First-principles data

According to transition-state theory on RPBE with PBEsol's prefactor, an isolated Mn adatom at the A-type step (square microfacet) of Pt(111) (remark: the same calculation in r2SCAN+rVV10 missed its lab check on barriers) has a hop frequency per pathway on the terrace at 25 °C of 7.8e+09 s⁻¹, a hop frequency per pathway on the terrace at 100 °C of 2.5e+10 s⁻¹ and a hop frequency per pathway on the terrace at 250 °C of 9.3e+10 s⁻¹.
According to r2SCAN+rVV10, HfO₂:Nd (Pca2₁, 6.25% cation-site substitution, 1.56% of O sites vacant for charge balance) (epitaxially strained to the (001) plane of the polar phase at -2% biaxial strain, in its own lowest-energy orientation, single Hf₃₀Nd₂O₆₃ SQS) has a volume/cation of 33.59 Å^3 and a σ∥ (mean in-plane stress, tensile positive) of -1.0 GPa.
According to DFT-r2SCAN, Ru occupying Mo sites at the (211) twin boundary of C11b MoSi₂ (substitutional at the most open Mo site, one solute per 0.85 nm²) (remark: not checked against measurements) has a segregation energy E_seg (zero: solute substituting in bulk MoSi₂, negative: bound) of -0.17 eV.
According to LAK on r2SCAN geometries, AlSb (F-43m) with a substitutional oxygen concentration of 1.1×10²¹ cm⁻³ (6.25% of the antimony sublattice) (neutral dopant superlattice, lattice fixed at the undoped r2SCAN+rVV10 value, 3m site, without SOC) (remark: not checked against measurements) has a doping-induced shift of the lowest level of the split valence band edge (majority spin) of -0.224 eV, a spectral weight of the lowest level of the split valence band edge (majority spin) of 9 %, a change in energy with doping of the next-to-lowest level split from the top of the valence band, for majority spin of -0.082 eV, a majority-spin spectral weight carried by the second-lowest level arising from the splitting of the valence band maximum (VBM) of 50 %, a doping shift of level 3 (counted upward in energy) of the split VBM, majority spin of 0.074 eV and a spectral weight of the third-lowest level into which the valence band edge splits, majority spin of 18 %.
At the LAK on r2SCAN geometries level, an In atom (bonded to 6 O; 3.94 Å from the defect) at an O vacancy holding one H (charge +1; as H on metal; the missing O was bonded to 1 In and 2 Zn; nearest metals Zn at 1.8 Å, Zn at 1.9 Å, In at 2.0 Å, In at 3.2 Å and In at 3.7 Å) in amorphous ternary oxide containing indium and zinc in a mole ratio of 5 to 1 (remark: such values missed their lab check, which had only other elements; a learned potential made the glass) shows a ¹¹⁵In quadrupole coupling C_Q (eQV_zz/h) of 339 MHz.
According to CCSD(T)//ωB97X-D3(BJ), the gas-phase ion-pair formation e⁻ + SnCl2(NMe3) → SnCl2⁻ + NMe3⁺ + e⁻ (remark: not checked against measurements) has a thermodynamic energy threshold E_thr at 0 K of 7.46 eV.
According to transition-state theory on PBEsol with r2SCAN+rVV10's prefactor, a single Al adatom on Au(111) under 3% of biaxial compression (remark: not checked against measurements; the prefactor is assumed, and may be tenfold off) has an exchange rate per path with a surface atom at 25 °C of 890000 s⁻¹, an exchange rate per path with a surface atom at 100 °C of 1.9e+07 s⁻¹, an exchange rate per path with a surface atom at 250 °C of 6.2e+08 s⁻¹ and an exchange rate per path with a surface atom at 400 °C of 4.3e+09 s⁻¹.
At the TASK level, a V_N–2H complex near the interface of Si₃N₄ on the polar Al₀.₂₅Ga₀.₇₅N faces (within amorphous Si₃N₄, 1.2 Å from interface 1 (Al₀.₂₅Ga₀.₇₅N (0001), metal face, against Si₃N₄)) (remark: one site in one model; the same calculation in HSE06 missed its lab check) shows a (+1/-1) charge transition level above the VBM of Al₀.₂₅Ga₀.₇₅N of 3.14 eV.
At the r2SCAN+rVV10 level, the etch step CH3F(g) → CH3 (on 1 Sb) + F (on 1 Ga) (CH3F breaking its C-F bond) on (110) face of GaSb with no preadsorbed species (simulation cell of 1.58 nm²) (remark: charges from the smooth valence density) shows a Bader charge of the reacting Ga atom at the transition state of 0.62 e, a Bader charge of the reacting C atom at the transition state of 0.04 e and a Bader charge of the reacting F atom at the transition state of -0.66 e.
According to r2SCAN+rVV10 on r2SCAN geometries, cleavage along a (0001) plane doped with Ga at Ru sites in Ru in P6₃/mmc (3.95 Ga atoms/nm² (1 per 4 primitive surface cells), charge-neutral supercell, cleaved between atomic layers 2.13 Å apart) (remark: not checked against measurements; r2SCAN probably overstates the clean faces' magnetism) has a relaxed cleavage energy (sum over both faces) of 5.66 J m⁻².
At the HSE06-D3(BJ)//r2SCAN+rVV10 level, the reaction O-H* + GaMe3 → O-GaMe2* + CH4 (first ligand exchange) on hydroxylated anatase-phase TiO₂ (001), terminal OH site density 4.7 per nm² (A = 1.28 nm² per surface cell) (remark: not checked against measurements) shows an E_ads before reaction (negative = bound) of -1.01 eV, an energy change on going from the separated reactants to the separated products of -1.58 eV, a reaction energy for the lowest-energy site found, between separated reactants and separated products of -2.11 eV, a pre-desorption reaction energy, from separated reactants to adsorbed products of -1.78 eV and a ΔE_des of the gaseous product of 0.20 eV.
According to RPBE//rev-vdW-DF2, Si₂Cl₆* ⟶ SiCl₂SiCl₃* + Cl* on a 2.7 nm⁻² EtCp-precovered, Si-terminated CoSi₂(111) surface (in-plane cell area 1.49 nm²) (remark: the barrier may be too high, as the path starts above the reactants' lowest state; the layer rearranges into a higher form than its reference, and a lower one may exist; the barrier may be too low, as DFT didn't follow the whole path) has an apparent activation energy relative to the gas-phase reactant of 3.08 eV.
According to r2SCAN with semicore states, a Zn atom (bonded to 4 O at 1.97 to 2.08 Å) in In-Ga-Zn oxide (amorphous, 4:1:1 metal atomic ratio) (pristine, quenched model 5) (remark: such values missed their lab check; a learned potential made the glass) has a C_Q (e²qQ/h) of ⁶⁷Zn of -14.9 MHz.
At the RPBE ΔSCF on r2SCAN+rVV10 geometries level, a C atom (in C5H4; bonded to H and 2 C, and to Ir of the surface; C-C 1.42 to 1.48 Å, C-surface Ir 2.32 Å; one of 2 alike) of the adsorbed product of the step C5H5* → C5H4* + H* (earlier: Cp is adsorbed alone) on bare Ir(111) (coverage 0.98 per nm²) (remark: not checked against measurements; the product may have lower forms) shows a core-level C 1s binding-energy shift (relative to C bonded to H and 2 C in gaseous CpH, C-C 1.35 to 1.46 Å, after adding the adsorbate-free surface's work function) of -0.68 eV.
At the r2SCAN+rVV10 with HSE06 band edges level, Sn(Al) in ordered AlSb₀.₇₅As₀.₂₅ in P-43m (chemically ordered alloy, growth conditions giving the lowest formation energy, Δμ(Sn) = -0.01 eV, Δμ(Al) = -0.48 eV with respect to elemental Sn and Al) (remark: not checked against measurements) shows a ΔEf(q = +1) with the Fermi energy at the VBM of -0.37 eV, a ΔEf(q = -1) with the Fermi energy at the VBM of 2.65 eV and a formation energy for EF in the middle of the band gap of 0.34 eV.
At the ωB97M-V//ωB97X-D3(BJ) level, the product complex for the gas-phase abstraction reaction MoCl₅ + GeH₃ → MoCl₄ + GeH₃Cl (in the S = 1 spin state) (remark: not checked against measurements) shows a ΔH(298 K) relative to separated reactants of -279.4 kJ mol⁻¹.
According to RPBE//r2SCAN+rVV10, the etch step H(g) → H (on the site's neighbour Ge), with the surface's Ge-Ge parted (the first reaction of H• near the Ge-Ge back bond of (*Ge)2GeH2; once the site has reacted with 1 H2) on Ge(100)-(2×1):H with one H per dimer atom (simulation cell of 1.28 nm²) (remark: not checked against measurements) has a ΔE (separated reactants → product) of -0.85 eV.
According to DFT-r2SCAN, the (110) surface plane of barium tin oxide BaSnO₃ in Pm-3m (cubic perovskite structure, 17.5 Å slab, relaxed in the 1×1 cell, a cut that shares one atomic plane's atoms between the two sides, with O outermost on both sides) (remark: may depend on the slab's thickness; may be a surface state) has an ionization energy from the highest occupied level of 6.18 eV.
At the RPBE//r2SCAN+rVV10 level, the removal of one surface atom as GeH(g) on initially bare Si0.5Ge0.5(100), with buckled dimers (p(2×2)), after adsorbing 1.6 H per nm² (1.23 nm² cell) (remark: not checked against measurements; an upper bound; one random arrangement of the alloy) shows an E_rem, lowest value among the sites found, any ligands sourced from the surface of 4.74 eV.
According to HSE06-D3(BJ)//r2SCAN+rVV10, the ligand transfer F* + Al(CH3)3 → CH3* + AlF(CH3)2, which hands CH3 to a top Al atom (originally bonded to 2 O and 2 F; already with 2 CH3 in place of as many F) on fluorinated α-Al2O3(0001), with 10.2 F per nm² (1.37 nm² cell) (remark: r2SCAN+rVV10 missed its lab check on barriers; a lower path may exist; the barrier may be largely the molecule's release from another site; the starting surface has a lower form) has an Ea from the adsorbed state of 1.98 eV, a ΔETS (relative to the separated reactants) of 0.82 eV and a reverse barrier from the adsorbed products of 0.23 eV.
At the PBEsol on HSE06 geometries level, the La(Zr)–Ta(Zr) pair in baddeleyite (O₂Zr) (charge -1, spin 1/2, about C1 symmetry, nucleus: Zr with 7 O at 2.05 to 2.27 Å, 3.41 Å from the atom with the most spin) (remark: hardly checked against measurements for such a metal; the isotropic part is numerically unsure by about 3 MHz; the isotropic part lacks core polarization) shows an a_iso(⁹¹Zr) of -13.6 MHz.
According to rev-vdW-DF2, the surface reaction TiI₄* + H* ⟶ TiI₃* + HI* on the Si/Ti-terminated Ti₅Si₃(0001) slab (remark: this method puts whole depositions too far uphill; the program warned about an electronic state) has a reaction energy E_rxn, non-interacting separate adsorbates of 1.26 eV.
At the transition-state theory on r2SCAN+rVV10 with PBEsol's prefactor level, an isolated Bi adatom at the A-type step (square microfacet) of Hf(0001) (remark: this method missed its lab check on barriers; the slab's magnetism may be an artefact; only a scale, as the barrier is under 3 kT) shows a hop frequency per pathway on the terrace at 100 °C of 6.2e+10 s⁻¹, a hop frequency per pathway on the terrace at 250 °C of 1.3e+11 s⁻¹ and a hop frequency per pathway on the terrace at 400 °C of 2.1e+11 s⁻¹.
According to transition-state theory on r2SCAN+rVV10, the reaction Nb-O + NH3 → Nb-NH2 + H-O of one molecule with one Nb-O bond in amorphous Nb2O5 (at one 2.05 Å bond picked as typical, with the attacked Nb bonded to 7 O, and the leaving O to 2 Nb at an angle of 110° to the bond) (remark: not checked against measurements; a learned potential made the glass; other bonds change too; may be several orders of magnitude too high; the search is unsure in glasses with a metal; includes the molecule's move from another atom, where it may react more easily; the attacked bond doesn't fully break; no tunnelling or back reaction) has an intrinsic rate constant at 25 °C with the molecule in place at the bond (log10 of the value in s⁻¹) of -20.3.
At the optB88-vdW//rev-vdW-DF2 level, Ni(CO)₄ on Al/Ni-terminated NiAl(110) in the presence of preadsorbed C₂H₅ (4.3 × 10¹⁴ cm⁻²) (in-plane cell area 0.94 nm²) (remark: the same calculation in rev-vdW-DF2 missed its lab check on clean surfaces; the layer rearranges into a higher form than its reference, and a lower one may exist) shows an E_ads (negative if bound) of -0.85 eV and a ΔΔE_ads vs. clean surface (positive = weaker binding) of 0.81 eV.
According to DD-r2SCAN, Rh(Ga) in gallium arsenide GaAs (most stable geometry for each charge state) (remark: the spin is unsure) has a trap level Et − Ev (-1/0) of 0.67 eV, a dε(0/-1)/dP, referenced to the VBM of 12 meV/GPa and a pressure derivative of the (0/-1) level depth below the conduction-band minimum of 102 meV/GPa.
At the RPBE level, CSi in F-43m (stretched equally in all directions within (100), thickness unconstrained) (remark: not checked against measurements) shows a theoretical biaxial strength at the first true-stress peak of 48.7 GPa and an engineering strain at the ideal biaxial strength of 28 %.
According to DFT-HSE06, an O vacancy near an interface of the HfO₂/SiO₂/Si(001) stack (amorphous SiO₂ at its second interface with HfO₂ (interface 3), 0.1 Å into the SiO₂, Hf coordination 3) (remark: one site in one model; this method missed its lab check) has a defect level for the vertical transition from charge +1 to 0, measured from the silicon valence band edge of 1.28 eV, a reorganization energy in the final charge state, q = +1 → 0 of 0.92 eV and a 1D configuration coordinate offset ΔQ, charge states +1/0 of 4.7 amu^½ Å.
According to ωB97M-V/SMD//B3LYP-D4, H₂F₃⁻ attack on a Si(CH₃)(OH)₂-NHSiH₃ cluster representing SiCN with Si–N bond rupture in aqueous medium (associative attack at 1 molar etchant, with 3 more water molecules included explicitly) (remark: this method missed its lab check; the change with temperature is unreliable; ωB97M-V's Si-N barriers are far below those from measured etch rates) has a Δ‡G at 80 °C (greatest increase from the reactants or any preceding local minimum) of 63.2 kJ mol⁻¹ and a log₁₀(k_TST/s⁻¹) per bond (80 °C, [etchant] = 1 M) of 3.5.
According to PBEsol on HSE06 geometries, In on Al's site (charge 0; 1.4 Å into the amorphous Al2O3 from the interface; nearest its centre are In at 0.0 Å, O at 2.0 Å and O at 2.0 Å) in a stack of a-Al₂O₃/a-InGaZnO₄ stack (remark: atoms' shifts narrowly missed their lab check; one small model of the interface; includes a wider rearrangement of the stack; atoms move off their sites) has an initial-state contribution to the defect-induced O 1s binding-energy shift of an atom 3.3 Å from the defect's center of 0.06 eV and an initial-state contribution to the defect-induced Ga 2p binding-energy shift of an atom 3.4 Å from the defect's center of 0.14 eV.
According to r2SCAN with semicore states, an O atom (bonded to 2 In, 1 Ga and 1 Zn at 2.00 to 2.29 Å) in In-Ga-Zn oxide (amorphous, 3:1:1 metal atomic ratio) (pristine, quenched model 8) (remark: such values missed their lab check; a learned potential made the glass) has a ¹⁷O quadrupole coupling constant (C_Q) of 2.61 MHz.
According to ωB97M-V/C-PCM//B3LYP-D4, the reaction of H₃O⁺(aq) with the Sc₂O₃ model cluster Sc(OH)F(H₂O)-OSc(OH)₂(H₂O) that hydrolyzes the Sc–O bond (extra explicit H2O: 3, etchant: 1 mol/L, reaction type: hydrolysis) (remark: this method missed its lab check; includes the metal's uptake of water; the metal may hold too few waters; forms with a further bridge, which can be much lower, were left out) has a relative Gibbs energy of the pre-reactive complex (25 °C, separated reactants as zero) of -162.8 kJ mol⁻¹, a Gibbs free energy of activation for Sc–O bond cleavage at 25 °C relative to the separated reactants of -115.5 kJ mol⁻¹ and a Gibbs free energy change from the separated reactants to the product complex at 25 °C of -128.3 kJ mol⁻¹.